amorphous HfO2 surface with an OH density of 6.7 nm⁻², reaction O-H* + GaMe3 → O-GaMe2* + CH4 (GaMe3 = trimethylgallium) at a full inhibitor layer of butanethiol (bound by BuSH + OH* → C4H9S* + H2O; 3.3 per nm²), cell footprint 1.19 nm², gas pressure set to 10 Pa by transition-state theory on r2SCAN+rVV10 (remark: not checked against measurements; one patch of a glass that a learned potential made; with estimated vibrations) => log10(k_des/s⁻¹) of the gaseous product at 250 °C 11.4, log10 of the reaction probability at 250 °C -7.9
pristine TiN(100), reaction MoCl5 → MoCl4* + Cl* at a full inhibitor layer of p-toluidine (bound by toluidine → C7H8N* + ½ H2; 5.6 per nm²), less one molecule per cell,, 1.78 nm² supercell by rev-vdW-DF2//r2SCAN+rVV10 (remark: not checked against measurements) => reaction energy with the products still adsorbed, referenced to the separated reactants 0.50 eV